Within GGA-PBE, TaVO4 [Cmmm] (+1.6% biaxial strain in the (001) plane) is found to have a longest distance from Ta to its first shell of neighbours of 2.019 Å and a strain normal to the (001) plane of -0.982 %.